Simulation summary

Formula & Space group & Case & Theory & Remark & Specific surface energy [J/m²] \\
\hline
alpha-PbCl2-type MnF2(001) surface & - & 13.7 Å thick & HSEsol & not the ground state; doubtful: it includes the strain energy of another functional's geometry & 0.35 \\
TiMnF6(001) surface & Fm-3m, #225 & 4.0 Å thick & PBEsol & - & 0.33 \\
InGaP2 & Cm & (010) surface, 8.0 Å film & PET-OMat-S+D3(BJ) (machine-learned potential) & - & 0.87 \\
NiBiSe & P213 & (001) surface, 9.2 Å film & r²SCAN & - & 0.49 \\
Zn4PtY5(101) surface & P4/mmm, #123 & 3.5 Å thick & HSE06 & doubtful: it includes the strain energy of another functional's geometry & 1.34 \\
Al6Cu3Rh(11-20) surface & P3m1, #156 & 6.2 Å thick & PBEsol & - & 1.46 \\
Y3AsS2(10-10) surface & P-3m1, #164 & 13.6 Å thick & r²SCAN+rVV10 & - & 1.41 \\
Ca3Ga2O6 & I4/mmm & (101) surface, 3.7 Å film & LDA & doubtful: it includes the strain energy of another functional's geometry & 1.09 \\
MoTi3N2(100) surface & C2/m, #12 & 12.7 Å thick & PET-MAD-S 1.6 (machine-learned potential) & - & 1.97 \\
AlMg2NaS4(100) surface & I-42m, #121 & 9.0 Å thick & PBEsol & - & 0.76 \\
In4La5Sr(110) surface & P4/mmm, #123 & 11.0 Å thick & PBEsol & - & 0.76 \\
TaVO4(001) surface & P2_1/c, #14 & 7.5 Å thick & PBEsol & - & 1.50 \\